Calculated properties

4H-silicon carbide, B–Mg complex (B_C–Mg_Si), on a hexagonal Si lattice site and a quasi-cubic C lattice site, total spin moment 1 μB in the 0 charge state and 0 μB in the -1 charge state | HISS (remark: one charge is never the lowest (negative U); such values missed their lab check) | lattice relaxation energy in charge state 0, starting from the relaxed structure of charge state -1 0.41 eV | Huang–Rhys S of the final charge state 0 after a vertical transition at the geometry of charge state -1 6.1 | ħΩ (charge 0, 0/-1 configuration coordinate) 60 meV | lattice relaxation energy in charge state -1, starting from the relaxed structure of charge state 0 0.48 eV | Huang–Rhys S of the final charge state -1 after a vertical transition at the geometry of charge state 0 6.7 | ħΩ (charge -1, 0/-1 configuration coordinate) 65 meV
alpha-quartz SiO2 (P3221), interstitial F, net spin 0 μB at charge +1 and 1 μB at charge 0, in a metastable form at charge +1 | DFT-HSE06 (remark: the same atoms are lower as another defect; from an extrapolated curve; such values missed their lab check) | lattice relaxation energy in charge state +1, starting from the relaxed structure of charge state 0 3.61 eV
HfZrO4 (Pc), Ga on Hf's site next to a vacancy of O, on the O site with 2 Hf + 1 Zr neighbours at a mean 2.11 Å, net spin 1 μB at charge +2 and 0 μB at charge +1 | DD-r2SCAN (remark: from an extrapolated curve; such values missed their lab check) | lattice relaxation energy in charge state +2, starting from the relaxed structure of charge state +1 1.33 eV | Huang–Rhys S of the final charge state +2 after a vertical transition at the geometry of charge state +1 41
alpha-Al2O3 (R-3c), interstitial W, net spin 0 μB at charge +4 and 1 μB at charge +3 | DFT-HSE06 (remark: the same atoms are lower as another defect; one charge is never the lowest (negative U); the spin is unsure; it has rearranged away from the named sites; such values missed their lab check) | lattice relaxation energy in charge state +4, starting from the relaxed structure of charge state +3 1.17 eV | Huang–Rhys S of the final charge state +4 after a vertical transition at the geometry of charge state +3 21 | ħΩ (charge +4, +4/+3 configuration coordinate) 44 meV | lattice relaxation energy in charge state +3, starting from the relaxed structure of charge state +4 1.17 eV | Huang–Rhys S of the final charge state +3 after a vertical transition at the geometry of charge state +4 21 | ħΩ (charge +3, +4/+3 configuration coordinate) 44 meV
silicon, Zn–Zn complex (Zn_Si–Zn_Si), spin state with total moment 2 μB for defect charge 0 and 1 μB for defect charge -1 | DFT-r2SCAN (remark: the spin is unsure; a lower electronic state was found; such values missed their lab check) | lattice relaxation energy in charge state 0, starting from the relaxed structure of charge state -1 0.03 eV | Huang–Rhys S of the final charge state 0 after a vertical transition at the geometry of charge state -1 1.1 | ħΩ (charge 0, 0/-1 configuration coordinate) 24 meV | lattice relaxation energy in charge state -1, starting from the relaxed structure of charge state 0 0.03 eV | Huang–Rhys S of the final charge state -1 after a vertical transition at the geometry of charge state 0 1.1 | ħΩ (charge -1, 0/-1 configuration coordinate) 24 meV